Relaxed structures from a DFT study of these cases:
- an N vacancy with added F near the interface of Si3N4 on the polar faces of GaN
- an N vacancy near the interface of Si3N4 on the polar faces of GaN

They can include metastable forms and reference structures, such as a clean host or a free molecule. Learned potentials proposed many of the starting structures, and made any amorphous part.

A periodic cell (FGa75H21N145Si50, charge +2), relaxed in HSE06:
292
Lattice="11.4786 0 0 -0.4415 11.4701 0 -0.2932 -0.2245 23.9293" pbc="T T T"
H 7.215 10.314 0.029
N 10.162 1.228 0.45
N 0.033 6.628 0.542
N 9.188 4.402 0.69
N 6.992 1.968 0.816
N 3.842 2.711 0.848
N 0.764 3.563 0.842
N 6.13 4.98 0.765
N 2.165 8.86 0.842
N 10.537 9.637 0.792
N 4.305 11.088 0.788
N 1.686 0.433 0.866
N 3.056 5.777 0.882
N 8.304 7.357 0.928
N 5.262 8.079 0.9
N 7.413 10.405 1.013
Ga 8.735 2.501 1.254
Ga 10.132 7.841 1.348
Ga 9.227 10.97 1.317
Ga 0.403 1.68 1.366
Ga 5.692 3.175 1.416
Ga 10.954 4.874 1.416
Ga 4.752 6.263 1.417
Ga 1.783 7.032 1.368
Ga 0.838 10.183 1.395
Ga 6.53 0.277 1.456
Ga 3.374 0.9 1.463
Ga 2.584 4.085 1.467
Ga 7.846 5.562 1.456
Ga 3.915 9.336 1.499
Ga 6.996 8.615 1.559
N 0.349 1.75 3.343
N 8.789 2.515 3.272
N 10.961 4.839 3.336
N 10.099 7.851 3.313
N 9.21 10.944 3.299
N 6.527 0.205 3.407
N 3.47 0.955 3.414
N 5.649 3.269 3.376
N 2.566 4.008 3.409
N 7.869 5.554 3.378
N 4.811 6.322 3.388
N 1.688 7.096 3.355
N 3.904 9.369 3.419
N 0.808 10.128 3.373
N 6.995 8.618 3.464
Ga 1.676 0.459 3.977
Ga 10.08 1.247 3.977
Ga 7.006 2.005 3.955
Ga 3.896 2.744 4.024
Ga 0.798 3.522 3.988
Ga 9.205 4.277 3.976
Ga 6.097 5.037 4.019
Ga 3.021 5.812 3.974
Ga -0.057 6.607 4.005
Ga 8.341 7.339 4.005
Ga 2.117 8.867 4.018
Ga 10.52 9.652 3.966
Ga 7.444 10.432 3.998
Ga 4.339 11.163 4.05
Ga 5.224 8.087 4.054
N 10.075 1.242 5.943
N 6.994 1.999 5.937
N 0.801 3.534 5.947
N 9.205 4.29 5.934
N 3.015 5.816 5.947
N 10.511 9.658 5.937
N 1.678 0.473 5.964
N 3.894 2.76 5.98
N 6.104 5.044 5.966
N -0.074 6.592 5.956
N 8.326 7.351 5.951
N 5.217 8.103 5.993
N 2.122 8.884 5.977
N 7.432 10.424 5.956
N 4.335 11.169 5.997
Ga 6.545 0.223 6.591
Ga 3.449 0.981 6.595
Ga 0.36 1.758 6.58
Ga 8.748 2.511 6.572
Ga 5.663 3.259 6.587
Ga 2.568 4.039 6.591
Ga 10.968 4.803 6.579
Ga 7.87 5.563 6.556
Ga 4.773 6.31 6.597
Ga 1.703 7.088 6.575
Ga 10.085 7.876 6.566
Ga 6.991 8.632 6.564
Ga 3.893 9.383 6.594
Ga 0.796 10.162 6.586
Ga 9.191 10.933 6.57
N 8.74 2.521 8.538
N 10.978 4.815 8.542
N 7.862 5.577 8.502
N 1.705 7.094 8.531
N 10.083 7.894 8.522
N 6.981 8.639 8.519
N 3.891 9.373 8.545
N 9.174 10.943 8.537
N 6.523 0.214 8.573
N 3.456 0.987 8.562
N 0.357 1.775 8.556
N 5.655 3.256 8.553
N 2.568 4.04 8.564
N 4.774 6.304 8.555
N 0.793 10.166 8.596
Ga 9.193 4.324 9.118
Ga -0.067 6.619 9.126
Ga 8.31 7.36 9.108
Ga 5.223 8.093 9.143
Ga 2.143 8.858 9.148
Ga 1.692 0.518 9.153
Ga 10.069 1.255 9.157
Ga 6.98 2 9.174
Ga 3.888 2.774 9.206
Ga 0.82 3.548 9.223
Ga 6.114 5.036 9.156
Ga 3.006 5.817 9.206
Ga 10.471 9.674 9.153
Ga 7.414 10.409 9.158
Ga 4.301 11.147 9.181
N 8.325 7.388 11.032
N 1.69 0.513 11.141
N 10.052 1.269 11.11
N 9.197 4.368 11.051
N 6.129 4.998 11.121
N -0.066 6.669 11.062
N 5.227 8.061 11.086
N 6.984 1.979 11.177
N 3.88 2.774 11.179
N 0.823 3.564 11.235
N 2.989 5.846 11.174
N 2.114 8.878 11.153
N 10.455 9.742 11.204
N 7.397 10.411 11.151
N 4.263 11.084 11.152
Ga 0.796 10.19 11.422
Ga 10.958 4.897 11.648
Ga 6.464 0.186 11.653
Ga 8.775 2.597 11.681
Ga 7.862 5.635 11.719
Ga 4.793 6.27 11.737
Ga 10.064 7.899 11.716
Ga 6.982 8.593 11.698
Ga 3.454 0.978 11.83
Ga 0.331 1.761 11.816
Ga 5.649 3.237 11.761
Ga 1.656 7.107 11.808
Ga 3.897 9.249 11.814
Ga 9.093 11.032 11.79
Ga 2.599 4.083 11.933
H 3.605 1.034 13.42
H 0.262 1.499 13.358
N 8.997 2.967 13.534
N 6.075 0.014 13.605
N 10.836 5.233 13.597
N 8.12 5.794 13.632
N 5.076 6.08 13.633
N 10.007 7.856 13.625
N 6.993 8.311 13.598
N 4.025 8.569 13.725
H 4.92 10.758 13.667
N 2.965 4.314 13.821
N 1.378 7.28 13.771
N 9.034 0.002 13.923
N 5.586 3.118 13.91
H 0.023 4.567 14.015
F 1.5 10.027 13.972
H 6.562 3.388 14.081
Si 9.189 4.591 14.079
Si 8.408 7.437 14.152
Si 5.496 7.64 14.196
Si -0.237 6.87 14.296
H 0.481 2.652 14.449
Si 4.577 4.653 14.389
H 9.342 10.955 14.425
Si 2.709 7.902 14.577
Si 5.636 1.419 14.7
Si 8.902 1.727 14.682
Si 7.016 11.173 14.678
N 7.308 1.376 15.228
N 0.585 3.381 15.156
Si 2.202 3.904 15.288
Si 0.907 10.603 15.335
N 1.577 0.774 15.536
N 9.234 4.306 15.738
N 10.71 10.62 15.676
N 3.412 2.734 15.845
N 4.699 0.467 15.928
N 10.141 1.816 15.898
N 5.742 7.639 15.914
N 8.5 7.863 15.861
N 6.613 10.172 15.949
N -0.379 6.775 16.03
N 4.71 4.84 16.116
Si 10.645 3.448 16.173
Si -0.077 0.787 16.311
Si 3.068 1.185 16.31
N 2.896 7.871 16.255
H 9.055 5.072 16.374
N 1.96 5.237 16.422
Si 7.073 8.576 16.456
N 1.315 9.884 16.841
Si 9.815 7.555 16.92
Si 4.556 3.354 17.011
Si 4.486 7.884 16.983
Si 5.295 10.849 16.957
H 6.483 2.102 17.138
Si 3.453 5.397 17.239
Si 0.5 5.727 17.176
Si -0.342 10.148 17.313
N 4.253 9.551 17.51
N 11.089 4.191 17.616
Si 2.551 9.082 17.63
N 5.704 2.361 17.74
H 6.838 6.015 17.85
N 2.606 1.347 17.934
N -0.097 0.271 18.004
N 10.311 8.887 17.951
N 9.419 6.4 18.103
N 6.843 0.114 18.19
N 3.503 3.992 18.215
N 4.133 6.663 18.161
N 7.085 8.761 18.165
H 2.075 0.604 18.363
N 0.623 6.732 18.596
H 8.732 2.12 18.789
Si 7.948 5.959 18.816
Si 7.376 10.355 18.9
Si 2.707 2.712 18.964
N 9.696 2.181 19.095
Si 10.085 3.866 19.061
Si 5.879 1.27 19.188
N 2.128 8.82 19.339
Si 10.394 0.66 19.439
N 8.382 4.397 19.359
Si 10.589 6.49 19.395
N 8.996 10.659 19.49
Si 6.526 8.108 19.747
Si 10.117 9.276 19.656
Si 4.314 6.246 19.88
N 4.988 -0.112 19.962
N 1.352 3.01 19.994
Si 1.62 7.237 19.96
N 3.903 2.237 20.078
N 10.964 4.952 20.078
N 5.455 4.869 20.198
N 2.589 5.84 20.286
N 7.517 6.836 20.256
N 9.909 7.753 20.326
N 4.92 7.908 20.303
N 6.661 9.738 20.334
N 6.439 2.449 20.39
N 2.156 0.304 20.503
Si 7.138 4.021 20.464
Si 1.154 4.637 20.636
N -0.007 9.874 20.581
Si 1.738 10.047 20.588
Si 3.791 0.693 20.814
Si 4.932 3.328 20.781
Si 4.8 9.714 20.829
N 11.011 0.913 21.146
Si 1.149 1.579 21.074
H -0.363 10.681 21.107
Si 8.709 7.349 21.485
H 0.164 8.201 21.501
N 0.709 7.342 21.55
N 3.152 9.873 21.679
Si 7.28 10.076 21.936
N 8.386 0.263 22.152
N 7.374 4.29 22.191
N 0.788 4.813 22.334
N 8.217 8.723 22.325
N 4.52 3.612 22.419
N 9.561 6.004 22.36
N 5.543 10.134 22.416
H 7.578 0.813 22.463
N 4.083 0.925 22.481
Si 9.816 1.243 22.522
N 10.131 3.016 22.525
N 1.686 2.283 22.553
H 5.487 6.102 22.56
Si -0.155 6.217 22.657
Si 8.98 4.38 22.85
Si 5.789 4.709 22.948
Si 4.065 10.818 22.974
Si 3.433 2.389 23.063
Si 0.386 3.337 23.053
H 10.178 9.396 23.703
H 7.958 7.293 23.849
H 5.005 7.908 23.812
H 1.929 8.638 23.751

A periodic cell (FGa75H21N145Si50, charge +2), relaxed in HSE06:
292
Lattice="11.4786 0 0 -0.4415 11.4701 0 -0.2932 -0.2245 23.9293" pbc="T T T"
H 7.22 10.322 0.03
N 10.157 1.229 0.452
N 0.029 6.628 0.537
N 9.184 4.402 0.689
N 6.988 1.97 0.822
N 3.836 2.711 0.844
N 0.759 3.564 0.839
N 6.122 4.98 0.755
N 2.16 8.864 0.841
N 10.533 9.64 0.795
N 4.299 11.09 0.783
N 1.681 0.437 0.877
N 3.05 5.779 0.888
N 8.299 7.359 0.926
N 5.258 8.081 0.9
N 7.409 10.408 1.016
Ga 8.734 2.502 1.252
Ga 10.128 7.842 1.342
Ga 9.223 10.974 1.319
Ga 0.397 1.685 1.368
Ga 5.686 3.178 1.411
Ga 10.95 4.878 1.413
Ga 7.838 5.563 1.446
Ga 4.749 6.265 1.411
Ga 1.777 7.035 1.362
Ga 0.834 10.186 1.398
Ga 6.523 0.277 1.455
Ga 3.372 0.902 1.463
Ga 2.578 4.085 1.465
Ga 3.911 9.34 1.497
Ga 6.992 8.618 1.558
N 8.788 2.519 3.277
N 10.961 4.846 3.339
N 10.097 7.857 3.31
N 9.209 10.952 3.305
N 6.522 0.21 3.409
N 3.468 0.96 3.418
N 0.346 1.758 3.351
N 5.645 3.275 3.375
N 2.562 4.014 3.414
N 7.865 5.56 3.373
N 4.809 6.33 3.387
N 1.685 7.104 3.352
N 3.902 9.377 3.419
N 0.806 10.136 3.378
N 6.993 8.624 3.465
Ga 1.673 0.467 3.98
Ga 10.08 1.253 3.984
Ga 7.003 2.01 3.951
Ga 3.895 2.75 4.024
Ga 0.795 3.528 3.993
Ga 9.202 4.284 3.971
Ga 6.094 5.044 4.015
Ga 3.018 5.823 3.97
Ga -0.057 6.617 4.005
Ga 8.341 7.345 4.002
Ga 2.116 8.873 4.018
Ga 10.518 9.657 3.965
Ga 7.442 10.439 3.998
Ga 5.221 8.095 4.055
Ga 4.337 11.168 4.055
N 6.994 2.007 5.938
N 9.204 4.3 5.933
N 3.013 5.833 5.947
N 8.328 7.362 5.95
N 10.511 9.667 5.935
N 1.677 0.484 5.977
N 10.079 1.251 5.962
N 3.894 2.767 5.984
N 0.802 3.541 5.966
N 6.103 5.054 5.965
N -0.07 6.609 5.959
N 5.214 8.116 5.996
N 2.122 8.896 5.975
N 7.433 10.434 5.958
N 4.334 11.177 6.006
Ga 6.546 0.23 6.593
Ga 3.449 0.989 6.602
Ga 0.364 1.765 6.594
Ga 8.745 2.524 6.569
Ga 5.665 3.268 6.585
Ga 2.578 4.057 6.583
Ga 10.964 4.825 6.57
Ga 7.87 5.576 6.552
Ga 4.773 6.322 6.594
Ga 1.705 7.109 6.589
Ga 10.086 7.89 6.574
Ga 6.991 8.642 6.562
Ga 3.885 9.391 6.609
Ga 0.795 10.166 6.588
Ga 9.193 10.934 6.574
N 8.739 2.536 8.543
N 10.976 4.846 8.537
N 7.866 5.589 8.498
N 1.711 7.128 8.55
N 10.086 7.918 8.529
N 6.983 8.649 8.516
N 9.178 10.945 8.545
N 6.529 0.223 8.577
N 3.454 0.996 8.578
N 0.365 1.784 8.622
N 5.657 3.265 8.551
N 2.585 4.068 8.562
N 4.779 6.316 8.552
N 3.879 9.385 8.563
N 0.791 10.175 8.582
Ga 10.039 1.251 9.133
Ga 9.195 4.343 9.119
Ga -0.061 6.652 9.136
Ga 8.315 7.374 9.109
Ga 5.225 8.105 9.14
Ga 1.711 0.475 9.166
Ga 6.976 2.01 9.177
Ga 3.892 2.787 9.209
Ga 0.834 3.609 9.165
Ga 6.118 5.048 9.152
Ga 3.014 5.853 9.218
Ga 2.125 8.9 9.214
Ga 10.492 9.692 9.198
Ga 7.416 10.412 9.165
Ga 4.31 11.154 9.191
N 8.33 7.392 11.03
N 10.053 1.269 11.145
N 9.211 4.378 11.05
N 6.14 5 11.108
N -0.052 6.697 11.07
N 5.239 8.066 11.072
N 1.688 0.511 11.203
N 6.996 1.987 11.181
N 3.885 2.788 11.179
N 0.839 3.617 11.232
N 2.993 5.878 11.185
N 2.095 8.944 11.214
N 10.45 9.758 11.208
N 7.399 10.419 11.155
N 4.268 11.1 11.157
Ga 0.355 1.815 11.396
Ga 6.471 0.191 11.66
Ga 8.77 2.62 11.692
Ga 10.955 4.943 11.66
Ga 7.865 5.644 11.724
Ga 4.809 6.281 11.746
Ga 10.062 7.916 11.724
Ga 6.986 8.593 11.706
Ga 3.477 0.995 11.846
Ga 5.659 3.249 11.767
Ga 1.667 7.153 11.847
Ga 3.916 9.248 11.828
Ga 0.75 10.205 11.767
Ga 9.089 11.008 11.834
Ga 2.63 4.116 11.939
H 3.619 1.045 13.432
N 9.058 2.96 13.532
H 0.446 10.38 13.534
N 6.089 0.003 13.602
N 10.874 5.256 13.603
N 8.152 5.783 13.626
N 5.16 6.026 13.616
N 10.008 7.865 13.629
N 7.011 8.291 13.598
N 4.1 8.5 13.682
H 4.946 10.733 13.665
N 2.975 4.325 13.813
N 1.375 7.402 13.788
N 9.05 -0.01 13.918
N 5.591 3.1 13.905
H 0.06 4.58 14.007
H 6.561 3.379 14.09
Si 9.229 4.594 14.081
Si 8.421 7.429 14.157
Si 5.519 7.595 14.192
Si -0.212 6.912 14.305
Si 4.591 4.643 14.381
H 0.542 2.549 14.526
F 2.291 9.899 14.515
H 9.348 10.944 14.455
Si 2.698 8.122 14.584
Si 5.64 1.405 14.699
Si 8.911 1.724 14.684
Si 7.028 11.163 14.678
N 0.595 3.361 15.124
N 7.319 1.371 15.218
Si 0.84 10.53 15.165
Si 2.21 3.905 15.277
N 1.539 0.723 15.448
N 9.252 4.291 15.734
N 10.645 10.592 15.679
N 3.388 2.706 15.821
N 4.698 0.464 15.914
N 10.16 1.8 15.881
N 5.735 7.624 15.917
N 8.494 7.846 15.865
N 6.615 10.164 15.945
N -0.384 6.775 16.032
N 4.699 4.812 16.105
Si 10.661 3.427 16.167
Si -0.08 0.739 16.297
Si 3.028 1.146 16.258
N 2.896 7.872 16.256
H 9.074 5.051 16.377
N 1.953 5.23 16.405
Si 7.064 8.563 16.453
N 1.258 9.872 16.791
Si 9.806 7.545 16.926
Si 5.287 10.842 16.949
Si 4.53 3.324 16.995
Si 4.47 7.881 16.982
H 6.477 2.102 17.14
Si 3.449 5.388 17.226
Si 0.5 5.725 17.168
Si -0.354 10.123 17.292
N 4.238 9.557 17.5
N -0.379 4.178 17.608
Si 2.515 9.096 17.581
N 5.689 2.351 17.732
H 6.834 6.004 17.846
N 2.565 1.328 17.888
N -0.103 0.252 17.996
N 10.291 8.874 17.955
N 9.416 6.38 18.102
N 6.834 0.107 18.185
N 3.48 3.972 18.194
N 4.137 6.643 18.154
N 7.075 8.753 18.162
H 2.047 0.581 18.327
N 0.617 6.721 18.591
Si 7.942 5.946 18.814
H 8.708 2.117 18.853
Si 2.69 2.686 18.937
Si 7.366 10.349 18.895
Si 10.082 3.857 19.05
N 9.694 2.173 19.081
Si 5.86 1.26 19.18
N 2.116 8.822 19.316
Si 10.39 0.648 19.423
N 8.377 4.383 19.358
Si 10.584 6.481 19.393
N 8.986 10.653 19.49
Si 6.517 8.099 19.74
Si 10.107 9.268 19.652
Si 4.307 6.237 19.869
Si 1.619 7.236 19.943
N 4.98 -0.128 19.959
N 3.904 2.212 20.041
N 1.352 2.997 19.99
N 10.961 4.939 20.071
N 5.446 4.856 20.191
N 2.583 5.834 20.276
N 7.509 6.826 20.252
N 9.901 7.743 20.325
N 4.912 7.898 20.298
N 6.654 9.729 20.33
N 6.43 2.437 20.383
N 2.145 0.297 20.49
Si 7.128 4.009 20.458
Si 1.154 4.63 20.625
N -0.018 9.864 20.581
Si 1.727 10.038 20.57
Si 3.781 0.679 20.803
Si 4.918 3.314 20.762
Si 4.79 9.703 20.821
N 11.001 0.906 21.142
Si 1.14 1.57 21.068
H -0.373 10.671 21.109
N 0.705 7.335 21.54
Si 8.7 7.34 21.48
H 0.161 8.195 21.491
N 3.14 9.866 21.672
Si 7.27 10.066 21.931
N 8.38 0.252 22.156
N 7.364 4.282 22.187
N 0.785 4.806 22.327
N 8.205 8.711 22.326
N 4.506 3.601 22.404
N 9.555 5.996 22.357
N 5.533 10.124 22.413
H 7.572 0.803 22.466
N 4.071 0.919 22.471
Si 9.811 1.236 22.515
N 10.123 3.01 22.525
H 5.472 6.094 22.549
N 1.675 2.273 22.55
Si -0.159 6.212 22.645
Si 8.973 4.375 22.845
Si 5.776 4.701 22.934
Si 0.378 3.332 23.047
Si 4.055 10.811 22.965
Si 3.422 2.382 23.056
H 10.176 9.403 23.705
H 7.954 7.304 23.847
H 5.003 7.914 23.812
H 1.923 8.646 23.751

A periodic cell (FGa75H21N145Si50, charge +1, net moment 1 μB), relaxed in HSE06:
292
Lattice="11.4786 0 0 -0.4415 11.4701 0 -0.2932 -0.2245 23.9293" pbc="T T T"
H 7.199 10.322 0.029
N 10.16 1.228 0.446
N 0.029 6.626 0.542
N 9.185 4.401 0.688
N 6.988 1.97 0.816
N 3.837 2.713 0.846
N 0.76 3.563 0.838
N 6.125 4.981 0.76
N 2.161 8.862 0.839
N 10.533 9.637 0.789
N 4.304 11.092 0.79
N 1.682 0.434 0.866
N 3.052 5.78 0.881
N 8.299 7.358 0.926
N 5.258 8.081 0.898
N 7.407 10.407 1.012
Ga 8.734 2.501 1.25
Ga 10.128 7.841 1.346
Ga 9.222 10.972 1.312
Ga 0.398 1.681 1.364
Ga 5.688 3.178 1.414
Ga 10.95 4.875 1.414
Ga 4.748 6.265 1.414
Ga 1.778 7.034 1.366
Ga 0.834 10.184 1.393
Ga 6.526 0.28 1.46
Ga 3.371 0.903 1.461
Ga 2.579 4.088 1.464
Ga 7.841 5.562 1.452
Ga 3.911 9.339 1.497
Ga 6.992 8.617 1.557
N 0.343 1.756 3.34
N 8.783 2.52 3.269
N 10.956 4.844 3.334
N 10.093 7.855 3.31
N 9.205 10.948 3.295
N 6.522 0.211 3.409
N 3.466 0.961 3.411
N 5.644 3.275 3.374
N 2.561 4.014 3.407
N 7.863 5.559 3.375
N 4.806 6.328 3.386
N 1.682 7.101 3.352
N 3.899 9.374 3.416
N 0.802 10.133 3.368
N 6.989 8.623 3.462
Ga 1.67 0.464 3.976
Ga 10.075 1.252 3.976
Ga 7.001 2.011 3.957
Ga 3.891 2.751 4.025
Ga 0.793 3.528 3.989
Ga 9.2 4.282 3.976
Ga 6.091 5.044 4.021
Ga 3.015 5.819 3.977
Ga -0.062 6.613 4.007
Ga 8.336 7.344 4.008
Ga 2.111 8.872 4.017
Ga 10.514 9.657 3.965
Ga 7.439 10.437 4
Ga 5.218 8.093 4.056
Ga 4.334 11.168 4.052
N 10.067 1.25 5.939
N 6.987 2.008 5.936
N 0.795 3.544 5.945
N 9.198 4.299 5.933
N 3.008 5.827 5.948
N 10.504 9.665 5.93
N 1.672 0.482 5.956
N 3.887 2.77 5.978
N 6.096 5.054 5.967
N -0.08 6.603 5.954
N 8.319 7.36 5.951
N 5.209 8.111 5.993
N 2.116 8.893 5.97
N 7.425 10.431 5.955
N 4.329 11.177 5.995
Ga 6.539 0.231 6.594
Ga 3.441 0.99 6.597
Ga 0.354 1.767 6.58
Ga 8.742 2.52 6.576
Ga 5.656 3.268 6.591
Ga 2.562 4.05 6.596
Ga 10.962 4.815 6.584
Ga 7.864 5.572 6.562
Ga 4.765 6.32 6.605
Ga 1.696 7.101 6.584
Ga 10.079 7.886 6.575
Ga 6.983 8.64 6.572
Ga 3.883 9.391 6.601
Ga 0.789 10.17 6.588
Ga 9.186 10.939 6.573
N 0.35 1.788 8.547
N 8.734 2.534 8.537
N 10.972 4.832 8.543
N 7.854 5.588 8.504
N 1.697 7.114 8.534
N 10.074 7.906 8.525
N 6.97 8.648 8.524
N 3.878 9.386 8.546
N 9.167 10.951 8.533
N 6.518 0.225 8.571
N 3.448 1 8.555
N 5.649 3.268 8.552
N 2.562 4.056 8.565
N 4.765 6.318 8.562
N 0.784 10.178 8.573
Ga 9.188 4.337 9.124
Ga -0.072 6.636 9.141
Ga 8.302 7.371 9.12
Ga 1.681 0.52 9.156
Ga 10.064 1.262 9.156
Ga 6.974 2.011 9.178
Ga 3.88 2.785 9.21
Ga 0.813 3.56 9.225
Ga 6.105 5.048 9.166
Ga 2.993 5.837 9.221
Ga 5.208 8.11 9.157
Ga 2.125 8.884 9.174
Ga 10.473 9.689 9.171
Ga 7.409 10.419 9.165
Ga 4.292 11.16 9.186
N 8.309 7.395 11.041
N 1.68 0.533 11.109
N 10.047 1.274 11.103
N 9.194 4.381 11.055
N 6.119 5.01 11.125
N -0.069 6.689 11.075
N 5.208 8.082 11.098
N 4.258 11.104 11.148
N 6.98 1.991 11.176
N 3.875 2.791 11.176
N 0.817 3.584 11.227
N 2.974 5.871 11.185
N 2.1 8.91 11.155
N 10.444 9.751 11.184
N 7.388 10.42 11.153
Ga 0.778 10.22 11.536
Ga 6.458 0.197 11.658
Ga 8.777 2.604 11.679
Ga 10.958 4.917 11.659
Ga 7.854 5.64 11.733
Ga 4.781 6.288 11.745
Ga 10.051 7.918 11.724
Ga 6.967 8.603 11.713
Ga 3.434 0.991 11.822
Ga 0.333 1.773 11.804
Ga 5.643 3.247 11.771
Ga 1.652 7.149 11.849
Ga 3.877 9.275 11.839
Ga 9.093 11.033 11.792
Ga 2.592 4.1 11.933
H 0.262 1.535 13.343
H 3.585 1.026 13.407
N 9.02 2.959 13.527
F 0.837 10.37 13.512
N 6.087 0.02 13.608
N 10.847 5.249 13.61
N 8.113 5.772 13.648
N 5.069 6.108 13.63
N 9.964 7.854 13.628
N 6.962 8.31 13.61
H 4.928 10.764 13.678
N 2.969 4.315 13.816
N 1.348 7.379 13.794
N 3.984 8.653 13.759
N 9.051 -0.021 13.915
N 5.598 3.131 13.911
H 0.04 4.588 14.026
H 6.572 3.409 14.081
Si 9.203 4.581 14.088
Si 8.376 7.424 14.16
Si 5.434 7.676 14.208
Si -0.249 6.907 14.301
H 0.509 2.634 14.435
Si 4.573 4.68 14.382
H 9.361 10.924 14.415
Si 5.664 1.426 14.71
Si 8.938 1.709 14.671
Si 2.56 8.236 14.664
Si 7.031 11.166 14.678
N 7.34 1.373 15.224
N 0.61 3.355 15.152
Si 0.983 10.419 15.228
Si 2.217 3.895 15.286
N 1.638 0.646 15.48
N 9.258 4.259 15.742
N 10.758 10.528 15.664
N 3.412 2.708 15.835
N 4.73 0.467 15.932
N 10.199 1.764 15.859
N 5.716 7.649 15.921
N 8.48 7.841 15.871
N -0.39 6.78 16.037
N 6.625 10.172 15.956
N 4.702 4.831 16.11
Si -0.008 0.703 16.228
Si 10.677 3.398 16.171
Si 3.069 1.142 16.283
N 2.877 7.88 16.32
H 9.087 5.018 16.388
N 1.96 5.228 16.419
Si 7.06 8.569 16.459
Si 9.804 7.555 16.925
N 1.33 9.917 16.94
Si 4.545 3.339 17
Si 4.468 7.887 17
Si 5.305 10.845 16.962
H 6.485 2.105 17.144
Si 3.454 5.399 17.234
Si 0.502 5.726 17.168
Si -0.322 10.128 17.308
N 4.273 9.556 17.546
N -0.381 4.179 17.61
N 5.705 2.363 17.744
Si 2.558 9.09 17.674
N 2.594 1.339 17.91
H 6.836 6.012 17.853
N -0.104 0.261 17.968
N 10.304 8.878 17.958
N 9.418 6.39 18.106
N 6.855 0.114 18.198
N 3.499 3.984 18.207
N 4.15 6.646 18.172
N 7.087 8.755 18.17
H 2.055 0.593 18.323
N 0.627 6.722 18.603
H 8.722 2.116 18.797
Si 7.947 5.953 18.817
Si 2.702 2.698 18.944
Si 7.382 10.35 18.902
Si 10.086 3.861 19.046
N 9.693 2.177 19.081
Si 5.883 1.264 19.186
Si 10.404 0.654 19.394
N 8.379 4.389 19.359
Si 10.59 6.484 19.392
N 2.151 8.801 19.386
N 9.001 10.656 19.493
Si 6.525 8.103 19.746
Si 10.121 9.271 19.654
Si 4.314 6.239 19.882
N 4.992 -0.117 19.971
N 1.352 2.999 19.988
Si 1.623 7.225 19.97
N 3.896 2.23 20.07
N 10.961 4.942 20.075
N 5.455 4.862 20.205
N 2.589 5.826 20.295
N 7.517 6.83 20.258
N 9.912 7.746 20.331
N 4.924 7.901 20.317
N 6.664 9.732 20.337
N 6.434 2.443 20.394
N 2.157 0.293 20.508
Si 7.133 4.015 20.461
Si 1.152 4.626 20.628
N -0.008 9.866 20.594
Si 1.738 10.035 20.605
Si 3.79 0.691 20.811
Si 4.925 3.321 20.775
Si 4.801 9.709 20.834
N 11.008 0.912 21.13
Si 1.147 1.572 21.065
H -0.365 10.686 21.099
Si 8.709 7.344 21.482
H 0.166 8.194 21.507
N 0.709 7.334 21.561
N 3.155 9.87 21.699
Si 7.283 10.07 21.935
N 8.388 0.256 22.153
N 7.37 4.286 22.191
N 0.784 4.805 22.33
N 8.216 8.715 22.331
N 4.513 3.609 22.415
N 9.558 5.998 22.362
N 5.549 10.134 22.422
H 7.582 0.803 22.473
N 4.084 0.926 22.48
Si 9.819 1.238 22.504
N 1.681 2.277 22.549
N 10.127 3.012 22.524
H 5.482 6.101 22.558
Si -0.158 6.21 22.654
Si 8.976 4.376 22.846
Si 5.784 4.707 22.94
Si 0.381 3.331 23.048
Si 4.067 10.819 22.974
Si 3.428 2.387 23.058
H 1.927 8.64 23.749
H 10.172 9.395 23.7
H 7.954 7.299 23.846
H 5.002 7.912 23.81
